Computed values

Crystal; Case; Theory; Remark; Result
bare α-Al2O3(0001); ordered monolayer of the alcohol C4H10O (R-OH → RO* + H*, R = butyl, H* on a surface anion), 3.41 molecules per nm², 2 per cell; BEEF-vdW on rev-vdW-DF2 geometries; "not checked against measurements; protons moved, so the layer isn't quite the equation's product; a surface atom has sunk, which raises the work function, and another form may be as low"; grafting energy per molecule from the vapour onto the ungrafted surface (favourable when negative) -1.86 eV
α-quartz SiO2(0001) slab with a geminal hydroxyl coverage of 9.7 OH/nm²; ordered monolayer of the silanetriol C11H24O3Si (O-H* + R-Si(OH)3 → O-Si(OH)2R* + H2O, R = undec-10-enyl), surface density 4.87 molecules per nm², 1 in each cell; r2SCAN+rVV10 on rev-vdW-DF2 geometries; "not checked against measurements; the silanes aren't cross-linked; includes a rearrangement of the surface"; grafting energy per molecule from the vapour onto the ungrafted surface (favourable when negative) -1.33 eV
H/Si(111) (1 ML, on-top sites); ordered monolayer of the alkyne C12H5F17 (Si-H* + R-C≡CH → Si-CH=CHR*, R = 1H,1H,2H,2H-perfluorodecyl), surface density 2.23 molecules per nm², 2 in each cell; BEEF-vdW on rev-vdW-DF2 geometries; not checked against measurements; grafting energy per molecule from the vapour onto the ungrafted surface (favourable when negative) -2.62 eV
pristine (-111) facet of monoclinic-phase HfO2; ordered monolayer of the thiol C6HF5S (R-SH → RS* + H*, R = pentafluorophenyl, H* on a surface anion), surface density 3.44 molecules per nm², 3 in each cell; rev-vdW-DF2; not checked against measurements; "grafting energy per molecule from the vapour onto the ungrafted surface (favourable when negative) -1.59 eV; reaction energy per unit area relative to the uncoated surface and gas-phase molecules (negative = favorable) -5.5 eV/nm²"